Relaxed structures from a DFT study of these cases:
- a 2-atom Al cluster on bare C54-TiSi2(001)
- a single Al adatom on bare C54-TiSi2(001)
- a 3-atom Al cluster on bare C54-TiSi2(001)
- a 4-atom Al cluster on bare C54-TiSi2(001)
- a 5-atom Al cluster on bare C54-TiSi2(001)
- a 6-atom Al cluster on bare C54-TiSi2(001)

They can include metastable forms and reference structures, such as a clean host or a free molecule. Learned potentials proposed many of the starting structures, and made any amorphous part.

A slab (Al3Si64Ti32), relaxed in RPBE with the first 48 atoms held:
99
Lattice="12.5473 0 0 -1.763 12.492 0 0 0 25" pbc="T T F"
Si 4.962 0.254 2
Ti 2.242 0.781 2
Si 12.07 1.307 2
Si 9.447 1.816 2
Ti 6.727 2.342 2
Si 4.008 2.869 2
Si 1.384 3.377 2
Ti 11.212 3.904 2
Si 8.493 4.43 2
Si 5.869 4.938 2
Ti 3.15 5.465 2
Si 0.43 5.992 2
Si 10.354 6.5 2
Ti 7.634 7.027 2
Si 4.915 7.553 2
Si 2.292 8.062 2
Ti -0.428 8.588 2
Si 9.4 9.115 2
Si 6.776 9.623 2
Ti 4.057 10.15 2
Si 1.338 10.676 2
Si -1.286 11.184 2
Ti 8.542 11.711 2
Si 5.822 12.238 2
Ti 0 0 4.127
Si 9.828 0.527 4.127
Si 7.204 1.035 4.127
Ti 4.485 1.562 4.127
Si 1.765 2.088 4.127
Si 11.689 2.596 4.127
Ti 8.97 3.123 4.127
Si 6.25 3.65 4.127
Si 3.627 4.158 4.127
Ti 0.907 4.684 4.127
Si 10.735 5.211 4.127
Si 8.111 5.719 4.127
Ti 5.392 6.246 4.127
Si 2.673 6.773 4.127
Si 0.049 7.281 4.127
Ti 9.877 7.807 4.127
Si 7.158 8.334 4.127
Si 4.534 8.842 4.127
Ti 1.814 9.369 4.127
Si -0.905 9.896 4.127
Si 9.019 10.404 4.127
Ti 6.299 10.93 4.127
Si 3.58 11.457 4.127
Si 0.956 11.965 4.127
Ti 6.248 0.016 6.291
Si 3.547 0.546 6.328
Si 0.932 1.062 6.293
Ti 10.754 1.571 6.32
Si 8.046 2.053 6.312
Si 5.428 2.581 6.311
Ti 2.701 3.13 6.277
Si -0.037 3.674 6.308
Si 9.896 4.158 6.3
Si 4.465 5.212 6.301
Si 1.851 5.695 6.308
Ti 11.661 6.24 6.277
Si 8.933 6.788 6.31
Si 6.315 7.316 6.312
Ti 3.608 7.798 6.32
Si 0.883 8.307 6.293
Si 10.815 8.823 6.328
Ti 8.113 9.353 6.291
Ti 7.181 4.684 6.359
Si 5.347 9.932 6.357
Si 2.731 10.381 6.358
Ti 0.026 10.931 6.357
Si 9.867 11.48 6.358
Si 7.252 11.929 6.357
Si 10.303 2.979 8.438
Si 4.058 6.391 8.438
Si 0.556 9.432 8.446
Si -0.505 12.429 8.446
Ti 8.607 0.755 8.531
Si 5.738 1.358 8.461
Si 3.134 1.862 8.48
Ti 0.467 2.421 8.479
Si 7.719 3.223 8.452
Ti 4.98 3.903 8.473
Si 2.267 4.403 8.462
Si -0.453 4.965 8.461
Ti 9.381 5.466 8.473
Si 6.643 6.146 8.452
Ti 1.347 6.948 8.479
Si 11.228 7.507 8.48
Si 8.624 8.011 8.461
Ti 5.755 8.614 8.531
Ti 10.399 10.143 8.52
Si 7.691 10.462 8.506
Si 4.908 11.399 8.506
Ti 2.2 11.718 8.52
Si 11.299 0.347 8.556
Si 3.063 9.022 8.556
Al 3.756 10.365 10.531
Al 6.299 10.931 10.536
Al 8.843 11.496 10.531

A slab (Al3Si64Ti32), relaxed in PBEsol with the first 48 atoms held:
99
Lattice="12.5473 0 0 -1.763 12.492 0 0 0 25" pbc="T T F"
Si 4.962 0.254 2
Ti 2.242 0.781 2
Si 12.07 1.307 2
Si 9.447 1.816 2
Ti 6.727 2.342 2
Si 4.008 2.869 2
Si 1.384 3.377 2
Ti 11.212 3.904 2
Si 8.493 4.43 2
Si 5.869 4.938 2
Ti 3.15 5.465 2
Si 0.43 5.992 2
Si 10.354 6.5 2
Ti 7.634 7.027 2
Si 4.915 7.553 2
Si 2.292 8.062 2
Ti -0.428 8.588 2
Si 9.4 9.115 2
Si 6.776 9.623 2
Ti 4.057 10.15 2
Si 1.338 10.676 2
Si -1.286 11.184 2
Ti 8.542 11.711 2
Si 5.822 12.238 2
Ti 0 0 4.127
Si 9.828 0.527 4.127
Si 7.204 1.035 4.127
Ti 4.485 1.562 4.127
Si 1.765 2.088 4.127
Si 11.689 2.596 4.127
Ti 8.97 3.123 4.127
Si 6.25 3.65 4.127
Si 3.627 4.158 4.127
Ti 0.907 4.684 4.127
Si 10.735 5.211 4.127
Si 8.111 5.719 4.127
Ti 5.392 6.246 4.127
Si 2.673 6.773 4.127
Si 0.049 7.281 4.127
Ti 9.877 7.807 4.127
Si 7.158 8.334 4.127
Si 4.534 8.842 4.127
Ti 1.814 9.369 4.127
Si -0.905 9.896 4.127
Si 9.019 10.404 4.127
Ti 6.299 10.93 4.127
Si 3.58 11.457 4.127
Si 0.956 11.965 4.127
Ti 6.25 0.021 6.247
Si 0.928 1.055 6.245
Si 0.886 8.314 6.245
Ti 8.111 9.348 6.247
Si 3.564 0.527 6.272
Ti 10.758 1.574 6.279
Si 8.064 2.044 6.268
Si 5.416 2.582 6.265
Ti 2.703 3.131 6.264
Si -0.021 3.659 6.255
Si 9.884 4.159 6.255
Ti 7.181 4.684 6.329
Si 4.477 5.21 6.255
Si 1.836 5.71 6.255
Ti 11.658 6.239 6.264
Si 8.946 6.787 6.265
Si 6.298 7.325 6.268
Ti 3.603 7.795 6.279
Si 10.798 8.842 6.272
Si 5.357 9.93 6.31
Si 2.724 10.383 6.308
Ti 0.026 10.931 6.319
Si 9.874 11.478 6.308
Si 7.242 11.931 6.31
Ti 8.61 0.752 8.446
Si 5.762 1.368 8.381
Si 3.166 1.781 8.368
Ti 0.494 2.394 8.376
Si 10.311 2.983 8.358
Si 7.722 3.217 8.37
Ti 4.958 3.896 8.376
Si 2.223 4.474 8.369
Si -0.409 4.894 8.369
Ti 9.404 5.473 8.376
Si 6.638 6.151 8.37
Si 4.049 6.386 8.358
Ti 1.319 6.974 8.376
Si 11.194 7.59 8.368
Si 8.598 8 8.381
Ti 5.752 8.617 8.446
Si 0.549 9.447 8.367
Ti 10.372 10.15 8.424
Si 7.678 10.471 8.399
Si 4.92 11.39 8.399
Ti 2.226 11.712 8.424
Si -0.496 12.414 8.367
Si 11.297 0.346 8.452
Si 3.065 9.021 8.453
Al 3.779 10.366 10.379
Al 6.299 10.93 10.401
Al 8.819 11.496 10.38

A slab (Al4Si64Ti32), relaxed in r2SCAN+rVV10 with the first 48 atoms held:
100
Lattice="12.5473 0 0 -1.763 12.492 0 0 0 25" pbc="T T F"
Si 4.962 0.254 2
Ti 2.242 0.781 2
Si 12.07 1.307 2
Si 9.447 1.816 2
Ti 6.727 2.342 2
Si 4.008 2.869 2
Si 1.384 3.377 2
Ti 11.212 3.904 2
Si 8.493 4.43 2
Si 5.869 4.938 2
Ti 3.15 5.465 2
Si 0.43 5.992 2
Si 10.354 6.5 2
Ti 7.634 7.027 2
Si 4.915 7.553 2
Si 2.292 8.062 2
Ti -0.428 8.588 2
Si 9.4 9.115 2
Si 6.776 9.623 2
Ti 4.057 10.15 2
Si 1.338 10.676 2
Si -1.286 11.184 2
Ti 8.542 11.711 2
Si 5.822 12.238 2
Ti 0 0 4.127
Si 9.828 0.527 4.127
Si 7.204 1.035 4.127
Ti 4.485 1.562 4.127
Si 1.765 2.088 4.127
Si 11.689 2.596 4.127
Ti 8.97 3.123 4.127
Si 6.25 3.65 4.127
Si 3.627 4.158 4.127
Ti 0.907 4.684 4.127
Si 10.735 5.211 4.127
Si 8.111 5.719 4.127
Ti 5.392 6.246 4.127
Si 2.673 6.773 4.127
Si 0.049 7.281 4.127
Ti 9.877 7.807 4.127
Si 7.158 8.334 4.127
Si 4.534 8.842 4.127
Ti 1.814 9.369 4.127
Si -0.905 9.896 4.127
Si 9.019 10.404 4.127
Ti 6.299 10.93 4.127
Si 3.58 11.457 4.127
Si 0.956 11.965 4.127
Si 8.049 2.047 6.247
Si 4.487 5.183 6.244
Si 6.32 7.282 6.247
Si 2.723 10.436 6.248
Ti 4.503 12.482 6.231
Si 3.533 0.564 6.264
Si 0.903 1.083 6.274
Ti 10.748 1.556 6.299
Si 5.427 2.538 6.266
Ti 2.705 3.122 6.278
Si -0.037 3.651 6.281
Si 9.894 4.161 6.303
Ti 7.174 4.667 6.329
Si 1.856 5.676 6.302
Ti -0.884 6.263 6.281
Si 8.968 6.789 6.348
Ti 3.624 7.813 6.33
Si 0.91 8.333 6.275
Si 10.807 8.835 6.277
Ti 8.09 9.354 6.311
Si 5.359 9.943 6.271
Ti 0.032 10.944 6.314
Si 9.871 11.452 6.265
Si 7.229 11.939 6.254
Si -0.404 4.979 8.343
Ti 5.712 8.598 8.349
Si 11.244 0.132 8.372
Ti 8.506 0.708 8.387
Si 5.846 1.19 8.43
Si 3.281 1.831 8.383
Si 10.153 2.853 8.406
Si 7.689 3.145 8.37
Ti 5.097 3.872 8.352
Si 6.645 6.178 8.377
Si 4.16 6.282 8.38
Ti 1.429 6.983 8.415
Si 11.377 7.713 8.421
Si 3.064 9.325 8.365
Si 0.573 9.502 8.387
Ti 10.36 10.169 8.404
Si 7.509 10.704 8.358
Si 4.877 11.255 8.433
Ti 2.189 11.753 8.389
Si -0.52 12.424 8.376
Ti 0.424 2.405 8.459
Si 2.474 4.395 8.487
Ti 9.468 5.482 8.504
Si 8.421 8.002 8.52
Al 11.169 3.771 10.372
Al 1.064 4.703 10.415
Al 9.954 8.273 10.429
Al 11.59 6.332 10.542

A slab (Al4Si64Ti32, net moment 1.3 μB), relaxed in r2SCAN+rVV10 with the first 48 atoms held:
100
Lattice="12.5473 0 0 -1.763 12.492 0 0 0 25" pbc="T T F"
Si 4.962 0.254 2
Ti 2.242 0.781 2
Si 12.07 1.307 2
Si 9.447 1.816 2
Ti 6.727 2.342 2
Si 4.008 2.869 2
Si 1.384 3.377 2
Ti 11.212 3.904 2
Si 8.493 4.43 2
Si 5.869 4.938 2
Ti 3.15 5.465 2
Si 0.43 5.992 2
Si 10.354 6.5 2
Ti 7.634 7.027 2
Si 4.915 7.553 2
Si 2.292 8.062 2
Ti -0.428 8.588 2
Si 9.4 9.115 2
Si 6.776 9.623 2
Ti 4.057 10.15 2
Si 1.338 10.676 2
Si -1.286 11.184 2
Ti 8.542 11.711 2
Si 5.822 12.238 2
Ti 0 0 4.127
Si 9.828 0.527 4.127
Si 7.204 1.035 4.127
Ti 4.485 1.562 4.127
Si 1.765 2.088 4.127
Si 11.689 2.596 4.127
Ti 8.97 3.123 4.127
Si 6.25 3.65 4.127
Si 3.627 4.158 4.127
Ti 0.907 4.684 4.127
Si 10.735 5.211 4.127
Si 8.111 5.719 4.127
Ti 5.392 6.246 4.127
Si 2.673 6.773 4.127
Si 0.049 7.281 4.127
Ti 9.877 7.807 4.127
Si 7.158 8.334 4.127
Si 4.534 8.842 4.127
Ti 1.814 9.369 4.127
Si -0.905 9.896 4.127
Si 9.019 10.404 4.127
Ti 6.299 10.93 4.127
Si 3.58 11.457 4.127
Si 0.956 11.965 4.127
Si 3.545 0.527 6.248
Si 4.489 5.168 6.242
Si 2.729 10.413 6.242
Si 0.904 1.08 6.261
Ti 10.767 1.546 6.257
Si 8.023 2.11 6.315
Si 5.428 2.54 6.306
Ti 2.702 3.109 6.289
Si -0.021 3.695 6.325
Si 9.917 4.119 6.311
Ti 7.179 4.699 6.268
Si 1.843 5.698 6.296
Ti 11.659 6.265 6.262
Si 8.966 6.739 6.263
Si 6.32 7.263 6.267
Ti 3.63 7.801 6.313
Si 0.912 8.298 6.255
Si 10.797 8.819 6.267
Ti 8.079 9.376 6.336
Si 5.367 9.927 6.272
Ti 0.005 10.927 6.322
Si 9.848 11.483 6.271
Si 7.214 12.011 6.272
Ti 4.516 12.486 6.274
Si 4.107 6.296 8.349
Si 11.261 0.167 8.388
Ti 8.451 0.814 8.448
Si 3.271 1.692 8.357
Ti 0.5 2.42 8.449
Si 10.377 2.655 8.44
Si 7.604 3.55 8.427
Ti 4.959 3.856 8.41
Si 2.288 4.452 8.417
Ti 9.446 5.432 8.426
Si 6.651 6.084 8.385
Ti 1.442 7.024 8.444
Si 11.169 7.636 8.388
Si 8.599 7.899 8.371
Ti 5.818 8.595 8.364
Si 3.078 9.263 8.355
Si 0.515 9.441 8.351
Ti 10.338 10.155 8.364
Si 7.516 10.834 8.383
Si 4.893 11.12 8.406
Ti 2.149 11.669 8.373
Si -0.493 12.435 8.368
Si -0.44 5.19 8.459
Si 5.736 1.034 8.571
Al 6.451 2.501 10.394
Al 8.947 3.045 10.429
Al 11.326 3.889 10.384
Al 1.087 5.041 10.473

A slab (Al4Si64Ti32), relaxed in r2SCAN+rVV10 with the first 48 atoms held:
100
Lattice="12.5473 0 0 -1.763 12.492 0 0 0 25" pbc="T T F"
Si 4.962 0.254 2
Ti 2.242 0.781 2
Si 12.07 1.307 2
Si 9.447 1.816 2
Ti 6.727 2.342 2
Si 4.008 2.869 2
Si 1.384 3.377 2
Ti 11.212 3.904 2
Si 8.493 4.43 2
Si 5.869 4.938 2
Ti 3.15 5.465 2
Si 0.43 5.992 2
Si 10.354 6.5 2
Ti 7.634 7.027 2
Si 4.915 7.553 2
Si 2.292 8.062 2
Ti -0.428 8.588 2
Si 9.4 9.115 2
Si 6.776 9.623 2
Ti 4.057 10.15 2
Si 1.338 10.676 2
Si -1.286 11.184 2
Ti 8.542 11.711 2
Si 5.822 12.238 2
Ti 0 0 4.127
Si 9.828 0.527 4.127
Si 7.204 1.035 4.127
Ti 4.485 1.562 4.127
Si 1.765 2.088 4.127
Si 11.689 2.596 4.127
Ti 8.97 3.123 4.127
Si 6.25 3.65 4.127
Si 3.627 4.158 4.127
Ti 0.907 4.684 4.127
Si 10.735 5.211 4.127
Si 8.111 5.719 4.127
Ti 5.392 6.246 4.127
Si 2.673 6.773 4.127
Si 0.049 7.281 4.127
Ti 9.877 7.807 4.127
Si 7.158 8.334 4.127
Si 4.534 8.842 4.127
Ti 1.814 9.369 4.127
Si -0.905 9.896 4.127
Si 9.019 10.404 4.127
Ti 6.299 10.93 4.127
Si 3.58 11.457 4.127
Si 0.956 11.965 4.127
Si 8.037 2.091 6.247
Ti 2.692 3.106 6.231
Si 0.912 8.316 6.249
Ti 4.509 12.488 6.232
Si 3.533 0.569 6.284
Si 0.904 1.063 6.256
Ti 10.748 1.573 6.328
Si 5.424 2.545 6.276
Si -0.039 3.686 6.268
Si 9.874 4.205 6.265
Ti 7.174 4.674 6.3
Si 4.48 5.149 6.252
Si 1.848 5.656 6.275
Ti -0.871 6.247 6.27
Si 8.942 6.794 6.28
Si 6.318 7.28 6.312
Ti 3.606 7.794 6.349
Si 10.818 8.805 6.313
Ti 8.075 9.389 6.284
Si 5.365 9.936 6.326
Si 2.734 10.436 6.257
Ti 0.03 10.932 6.341
Si 9.871 11.432 6.285
Si 7.233 11.965 6.261
Si 7.685 3.249 8.345
Si 11.241 0.082 8.391
Ti 8.581 0.81 8.366
Si 5.854 1.19 8.424
Si 3.046 1.89 8.437
Ti 0.358 2.376 8.389
Si 10.217 3.079 8.383
Ti 4.934 3.776 8.395
Si -0.306 4.963 8.38
Ti 9.386 5.526 8.413
Si 6.538 5.955 8.433
Si 4.074 6.202 8.389
Ti 1.522 7.007 8.355
Si 8.563 8.129 8.383
Si 0.627 9.421 8.385
Si 3.143 9.358 8.382
Ti 10.39 10.109 8.447
Ti 2.194 11.763 8.388
Si -0.528 12.444 8.38
Si 2.269 4.285 8.45
Si 11.418 7.506 8.464
Ti 5.842 8.603 8.458
Si 7.592 10.754 8.468
Si 4.984 11.342 8.47
Al 7.542 6.926 10.38
Al 10.057 7.741 10.431
Al 8.056 9.537 10.569
Al 8.548 8.057 12.682

A slab (Al4Si64Ti32), relaxed in r2SCAN+rVV10 with the first 48 atoms held:
100
Lattice="12.5473 0 0 -1.763 12.492 0 0 0 25" pbc="T T F"
Si 4.962 0.254 2
Ti 2.242 0.781 2
Si 12.07 1.307 2
Si 9.447 1.816 2
Ti 6.727 2.342 2
Si 4.008 2.869 2
Si 1.384 3.377 2
Ti 11.212 3.904 2
Si 8.493 4.43 2
Si 5.869 4.938 2
Ti 3.15 5.465 2
Si 0.43 5.992 2
Si 10.354 6.5 2
Ti 7.634 7.027 2
Si 4.915 7.553 2
Si 2.292 8.062 2
Ti -0.428 8.588 2
Si 9.4 9.115 2
Si 6.776 9.623 2
Ti 4.057 10.15 2
Si 1.338 10.676 2
Si -1.286 11.184 2
Ti 8.542 11.711 2
Si 5.822 12.238 2
Ti 0 0 4.127
Si 9.828 0.527 4.127
Si 7.204 1.035 4.127
Ti 4.485 1.562 4.127
Si 1.765 2.088 4.127
Si 11.689 2.596 4.127
Ti 8.97 3.123 4.127
Si 6.25 3.65 4.127
Si 3.627 4.158 4.127
Ti 0.907 4.684 4.127
Si 10.735 5.211 4.127
Si 8.111 5.719 4.127
Ti 5.392 6.246 4.127
Si 2.673 6.773 4.127
Si 0.049 7.281 4.127
Ti 9.877 7.807 4.127
Si 7.158 8.334 4.127
Si 4.534 8.842 4.127
Ti 1.814 9.369 4.127
Si -0.905 9.896 4.127
Si 9.019 10.404 4.127
Ti 6.299 10.93 4.127
Si 3.58 11.457 4.127
Si 0.956 11.965 4.127
Si 0.897 1.063 6.249
Ti 2.688 3.123 6.236
Ti -0.871 6.242 6.238
Si 0.909 8.281 6.247
Ti 8.089 9.367 6.241
Ti 6.258 -0.001 6.284
Si 3.52 0.572 6.278
Ti 10.757 1.563 6.323
Si 8.05 2.075 6.295
Si 5.449 2.571 6.305
Si -0.038 3.698 6.273
Si 9.881 4.197 6.292
Ti 7.176 4.705 6.305
Si 4.469 5.177 6.273
Si 1.869 5.668 6.286
Si 8.922 6.801 6.323
Si 6.322 7.289 6.262
Ti 3.614 7.804 6.326
Si 10.812 8.781 6.303
Si 5.353 9.93 6.258
Si 2.717 10.427 6.252
Ti 0.027 10.913 6.338
Si 9.879 11.434 6.26
Si 7.225 11.947 6.301
Si 11.257 0.066 8.362
Ti 8.572 0.79 8.438
Ti 0.463 2.395 8.381
Si 10.444 3.051 8.403
Si 7.719 3.361 8.38
Ti 5.022 3.882 8.449
Si 2.307 4.337 8.432
Si -0.412 5.022 8.431
Si 4.159 6.349 8.373
Ti 1.441 6.964 8.398
Ti 5.749 8.605 8.364
Si 3.046 9.301 8.373
Si 0.507 9.352 8.369
Ti 10.376 10.101 8.4
Si 5.073 11.155 8.371
Ti 2.077 11.694 8.358
Si -0.548 12.429 8.373
Si 5.561 1.172 8.475
Si 3.121 1.933 8.456
Ti 9.377 5.491 8.493
Si 6.7 6.143 8.477
Si 11.25 7.439 8.455
Si 8.449 8.176 8.454
Si 7.644 10.567 8.466
Al 6.69 2.15 10.366
Al 9.193 3.042 10.472
Al 7.147 4.783 10.511
Al 7.604 3.325 12.658

A slab (Al4Si64Ti32), relaxed in RPBE with the first 48 atoms held:
100
Lattice="12.5473 0 0 -1.763 12.492 0 0 0 25" pbc="T T F"
Si 4.962 0.254 2
Ti 2.242 0.781 2
Si 12.07 1.307 2
Si 9.447 1.816 2
Ti 6.727 2.342 2
Si 4.008 2.869 2
Si 1.384 3.377 2
Ti 11.212 3.904 2
Si 8.493 4.43 2
Si 5.869 4.938 2
Ti 3.15 5.465 2
Si 0.43 5.992 2
Si 10.354 6.5 2
Ti 7.634 7.027 2
Si 4.915 7.553 2
Si 2.292 8.062 2
Ti -0.428 8.588 2
Si 9.4 9.115 2
Si 6.776 9.623 2
Ti 4.057 10.15 2
Si 1.338 10.676 2
Si -1.286 11.184 2
Ti 8.542 11.711 2
Si 5.822 12.238 2
Ti 0 0 4.127
Si 9.828 0.527 4.127
Si 7.204 1.035 4.127
Ti 4.485 1.562 4.127
Si 1.765 2.088 4.127
Si 11.689 2.596 4.127
Ti 8.97 3.123 4.127
Si 6.25 3.65 4.127
Si 3.627 4.158 4.127
Ti 0.907 4.684 4.127
Si 10.735 5.211 4.127
Si 8.111 5.719 4.127
Ti 5.392 6.246 4.127
Si 2.673 6.773 4.127
Si 0.049 7.281 4.127
Ti 9.877 7.807 4.127
Si 7.158 8.334 4.127
Si 4.534 8.842 4.127
Ti 1.814 9.369 4.127
Si -0.905 9.896 4.127
Si 9.019 10.404 4.127
Ti 6.299 10.93 4.127
Si 3.58 11.457 4.127
Si 0.956 11.965 4.127
Si 3.538 0.553 6.303
Si 0.915 1.067 6.317
Ti 10.75 1.558 6.316
Si 8.038 2.062 6.292
Si 5.429 2.55 6.3
Ti 2.705 3.123 6.317
Si -0.036 3.648 6.327
Si 9.901 4.153 6.344
Ti 7.177 4.669 6.337
Si 4.478 5.194 6.285
Si 1.852 5.691 6.338
Ti -0.883 6.26 6.333
Si 6.33 7.273 6.29
Ti 3.62 7.811 6.341
Si 0.897 8.344 6.317
Si 10.808 8.838 6.324
Ti 8.092 9.353 6.348
Si 5.359 9.928 6.306
Si 2.736 10.422 6.291
Ti 0.032 10.941 6.32
Si 9.861 11.463 6.31
Si 7.231 11.943 6.296
Ti 4.507 12.481 6.277
Si 8.962 6.784 6.385
Si 3.251 1.807 8.447
Si 7.703 3.216 8.44
Ti 5.074 3.876 8.436
Si -0.409 4.963 8.441
Si 6.668 6.13 8.445
Si 4.153 6.329 8.446
Ti 5.727 8.589 8.438
Si 3.058 9.267 8.43
Si 7.532 10.708 8.428
Si -0.495 12.361 8.444
Si 11.243 0.191 8.451
Ti 8.486 0.714 8.469
Si 5.834 1.24 8.474
Ti 0.447 2.39 8.545
Si 10.184 2.813 8.482
Si 2.435 4.432 8.535
Ti 1.419 7 8.501
Si 11.343 7.703 8.51
Si 0.537 9.551 8.462
Ti 10.345 10.182 8.495
Si 4.893 11.203 8.481
Ti 2.21 11.741 8.472
Ti 9.446 5.464 8.587
Si 8.438 8.008 8.594
Al 11.158 3.716 10.515
Al 1.081 4.695 10.557
Al 9.944 8.319 10.577
Al 11.544 6.309 10.677

A slab (Al4Si64Ti32), relaxed in PBEsol with the first 48 atoms held:
100
Lattice="12.5473 0 0 -1.763 12.492 0 0 0 25" pbc="T T F"
Si 4.962 0.254 2
Ti 2.242 0.781 2
Si 12.07 1.307 2
Si 9.447 1.816 2
Ti 6.727 2.342 2
Si 4.008 2.869 2
Si 1.384 3.377 2
Ti 11.212 3.904 2
Si 8.493 4.43 2
Si 5.869 4.938 2
Ti 3.15 5.465 2
Si 0.43 5.992 2
Si 10.354 6.5 2
Ti 7.634 7.027 2
Si 4.915 7.553 2
Si 2.292 8.062 2
Ti -0.428 8.588 2
Si 9.4 9.115 2
Si 6.776 9.623 2
Ti 4.057 10.15 2
Si 1.338 10.676 2
Si -1.286 11.184 2
Ti 8.542 11.711 2
Si 5.822 12.238 2
Ti 0 0 4.127
Si 9.828 0.527 4.127
Si 7.204 1.035 4.127
Ti 4.485 1.562 4.127
Si 1.765 2.088 4.127
Si 11.689 2.596 4.127
Ti 8.97 3.123 4.127
Si 6.25 3.65 4.127
Si 3.627 4.158 4.127
Ti 0.907 4.684 4.127
Si 10.735 5.211 4.127
Si 8.111 5.719 4.127
Ti 5.392 6.246 4.127
Si 2.673 6.773 4.127
Si 0.049 7.281 4.127
Ti 9.877 7.807 4.127
Si 7.158 8.334 4.127
Si 4.534 8.842 4.127
Ti 1.814 9.369 4.127
Si -0.905 9.896 4.127
Si 9.019 10.404 4.127
Ti 6.299 10.93 4.127
Si 3.58 11.457 4.127
Si 0.956 11.965 4.127
Si 8.048 2.064 6.247
Si 5.414 2.564 6.249
Si 4.486 5.194 6.239
Si 6.319 7.274 6.242
Si 2.726 10.421 6.248
Si 7.216 11.95 6.248
Si 3.553 0.548 6.257
Si 0.901 1.072 6.273
Ti 10.749 1.556 6.281
Ti 2.707 3.122 6.283
Si -0.024 3.641 6.276
Si 9.891 4.156 6.299
Ti 7.173 4.67 6.304
Si 1.837 5.696 6.291
Ti -0.883 6.262 6.279
Si 8.979 6.776 6.334
Ti 3.621 7.809 6.307
Si 0.911 8.337 6.275
Si 10.793 8.845 6.272
Ti 8.091 9.353 6.315
Si 5.375 9.913 6.254
Ti 0.036 10.94 6.291
Si 9.875 11.46 6.266
Ti 4.506 12.48 6.258
Ti 5.059 3.889 8.344
Si -0.405 4.959 8.331
Ti 5.749 8.577 8.345
Si 11.242 0.182 8.377
Ti 8.468 0.721 8.373
Si 5.809 1.311 8.368
Si 3.234 1.78 8.367
Si 10.171 2.809 8.396
Si 7.691 3.212 8.365
Si 2.436 4.454 8.432
Si 6.67 6.129 8.363
Si 4.15 6.335 8.363
Ti 1.402 6.993 8.42
Si 11.35 7.709 8.398
Si 3.062 9.264 8.353
Si 0.539 9.543 8.386
Ti 10.34 10.176 8.404
Si 7.55 10.742 8.35
Si 4.928 11.13 8.376
Ti 2.232 11.739 8.377
Si -0.494 12.369 8.366
Ti 0.441 2.392 8.457
Ti 9.473 5.468 8.496
Si 8.444 7.979 8.491
Al 11.162 3.756 10.365
Al 1.069 4.689 10.412
Al 9.958 8.293 10.431
Al 11.586 6.328 10.518

A slab (Al4Si64Ti32), relaxed in RPBE with the first 48 atoms held:
100
Lattice="12.5473 0 0 -1.763 12.492 0 0 0 25" pbc="T T F"
Si 4.962 0.254 2
Ti 2.242 0.781 2
Si 12.07 1.307 2
Si 9.447 1.816 2
Ti 6.727 2.342 2
Si 4.008 2.869 2
Si 1.384 3.377 2
Ti 11.212 3.904 2
Si 8.493 4.43 2
Si 5.869 4.938 2
Ti 3.15 5.465 2
Si 0.43 5.992 2
Si 10.354 6.5 2
Ti 7.634 7.027 2
Si 4.915 7.553 2
Si 2.292 8.062 2
Ti -0.428 8.588 2
Si 9.4 9.115 2
Si 6.776 9.623 2
Ti 4.057 10.15 2
Si 1.338 10.676 2
Si -1.286 11.184 2
Ti 8.542 11.711 2
Si 5.822 12.238 2
Ti 0 0 4.127
Si 9.828 0.527 4.127
Si 7.204 1.035 4.127
Ti 4.485 1.562 4.127
Si 1.765 2.088 4.127
Si 11.689 2.596 4.127
Ti 8.97 3.123 4.127
Si 6.25 3.65 4.127
Si 3.627 4.158 4.127
Ti 0.907 4.684 4.127
Si 10.735 5.211 4.127
Si 8.111 5.719 4.127
Ti 5.392 6.246 4.127
Si 2.673 6.773 4.127
Si 0.049 7.281 4.127
Ti 9.877 7.807 4.127
Si 7.158 8.334 4.127
Si 4.534 8.842 4.127
Ti 1.814 9.369 4.127
Si -0.905 9.896 4.127
Si 9.019 10.404 4.127
Ti 6.299 10.93 4.127
Si 3.58 11.457 4.127
Si 0.956 11.965 4.127
Si 3.534 0.556 6.318
Si 0.913 1.053 6.299
Ti 10.748 1.572 6.334
Si 8.029 2.1 6.294
Si 5.423 2.556 6.313
Ti 2.694 3.107 6.275
Si -0.035 3.676 6.308
Si 9.888 4.189 6.309
Ti 7.176 4.678 6.318
Si 4.465 5.169 6.298
Si 1.853 5.668 6.309
Ti -0.871 6.247 6.308
Si 8.943 6.79 6.33
Si 0.905 8.322 6.288
Ti 8.077 9.387 6.334
Si 2.743 10.423 6.295
Si 9.856 11.448 6.33
Si 7.233 11.966 6.308
Ti 4.51 12.488 6.275
Si 6.326 7.273 6.352
Ti 3.609 7.794 6.358
Si 10.812 8.816 6.351
Si 5.36 9.928 6.362
Ti 0.028 10.933 6.353
Si 7.681 3.303 8.426
Si -0.33 4.947 8.448
Ti 1.506 7.009 8.441
Si 3.141 9.303 8.444
Si 0.6 9.455 8.447
Si -0.528 12.399 8.447
Si 11.22 0.145 8.463
Ti 8.546 0.813 8.457
Si 5.806 1.21 8.478
Si 3.083 1.85 8.487
Ti 0.387 2.373 8.477
Si 10.241 3.013 8.451
Ti 4.926 3.793 8.478
Si 2.269 4.341 8.49
Ti 9.41 5.51 8.501
Si 6.59 5.91 8.513
Si 4.109 6.283 8.461
Si 11.394 7.526 8.524
Si 8.555 8.127 8.486
Ti 5.829 8.588 8.539
Ti 10.384 10.125 8.53
Si 4.973 11.311 8.532
Ti 2.19 11.737 8.47
Si 7.592 10.739 8.557
Al 7.524 6.904 10.519
Al 10.085 7.737 10.565
Al 8.054 9.557 10.725
Al 8.56 8.023 12.864
